DFT results

Task: estimate the r²SCAN result for monoclinic PaTcO<sub>5</sub> (space group C2/c).
Answer: N(E<sub>F</sub>) 0.29 per eV per atom

Q: What does r²SCAN give for tetragonal Cr<sub>2</sub>FeZnN (space group P4/mmm)?
A: The N(E<sub>F</sub>) is 0.51 per eV per atom.

Task: estimate the r²SCAN result for rhombohedral LaRuIr<sub>2</sub>Al<sub>4</sub> (space group R-3m).
Answer: N(E<sub>F</sub>) 0.41 per eV per atom

Q: What does r²SCAN give for CaNi4Al8 (space group I4/mmm)?
A: The N(E<sub>F</sub>) is 0.30 per eV per atom.

Q: What does r²SCAN give for rhombohedral Y<sub>3</sub>Rh<sub>4</sub>Zn (space group R-3m)?
A: The N(E<sub>F</sub>) is 0.32 per eV per atom.

Q: What does r²SCAN give for Ti2AgN (space group Cmcm)?
A: The N(E<sub>F</sub>) is 0.45 per eV per atom.

Q: What does r²SCAN give for Pd8In2Bi (space group P4/mmm)?
A: The N(E<sub>F</sub>) is 0.25 per eV per atom.

Task: estimate the r2SCAN+rVV10 result for triclinic Na<sub>3</sub>PaHf<sub>2</sub>Te<sub>6</sub> (space group P-1).
Answer: N(E<sub>F</sub>) 0.24 per eV per atom

Task: estimate the r²SCAN result for orthorhombic PrSn<sub>2</sub> (space group Cmmm).
Answer: N(E<sub>F</sub>) 0.40 per eV per atom

Q: What does r²SCAN give for orthorhombic Fe<sub>3</sub>Cu (space group Cmmm)?
A: The N(E<sub>F</sub>) is 0.45 per eV per atom.

Q: What does r²SCAN give for rhombohedral Sc<sub>4</sub>MgRhGa<sub>2</sub> (space group R-3m)?
A: The N(E<sub>F</sub>) is 0.47 per eV per atom.

Q: What does r²SCAN give for tetragonal Ag<sub>9</sub>Au<sub>2</sub>Sn (space group P4/mmm)?
A: The N(E<sub>F</sub>) is 0.28 per eV per atom.

Task: estimate the r²SCAN result for monoclinic Ba<sub>2</sub>Pt<sub>2</sub>Ga (space group C2/c).
Answer: N(E<sub>F</sub>) 0.21 per eV per atom

Task: estimate the r²SCAN result for monoclinic La<sub>3</sub>FeAu (space group C2/m).
Answer: N(E<sub>F</sub>) 0.89 per eV per atom

Q: What does r²SCAN give for La2MnIn8 (space group P4/mmm)?
A: The N(E<sub>F</sub>) is 0.37 per eV per atom.

Q: What does r²SCAN give for Mg3Zr2 (space group R-3m)?
A: The N(E<sub>F</sub>) is 0.55 per eV per atom.

Q: What does r²SCAN give for monoclinic HfZr<sub>2</sub>Ni<sub>2</sub>Pd<sub>2</sub>As<sub>4</sub> (space group Pm)?
A: The N(E<sub>F</sub>) is 0.13 per eV per atom.

Task: estimate the r²SCAN result for orthorhombic Mo<sub>2</sub>OsB<sub>2</sub> (space group Pnnm).
Answer: N(E<sub>F</sub>) 0.56 per eV per atom

Task: estimate the r²SCAN result for rock-salt indium arsenide.
Answer: N(E<sub>F</sub>) 0.58 per eV per atom

Q: What does r²SCAN give for monoclinic La<sub>2</sub>PtCu<sub>2</sub> (space group C2/m)?
A: The N(E<sub>F</sub>) is 0.58 per eV per atom.

Task: estimate the r²SCAN result for orthorhombic Ca<sub>3</sub>RhPd (space group Fmmm).
Answer: N(E<sub>F</sub>) 0.41 per eV per atom

Q: What does r²SCAN give for tetragonal CaPt<sub>2</sub>Si<sub>2</sub> (space group P4/nmm)?
A: The N(E<sub>F</sub>) is 0.41 per eV per atom.

Q: What does r2SCAN+rVV10 give for tetragonal Ba<sub>2</sub>CaPt<sub>4</sub>Bi<sub>3</sub> (space group P-4m2)?
A: The N(E<sub>F</sub>) is 0.44 per eV per atom.

Q: What does r²SCAN give for orthorhombic VCo<sub>6</sub>Zn<sub>5</sub> (space group Cmmm)?
A: The N(E<sub>F</sub>) is 0.47 per eV per atom.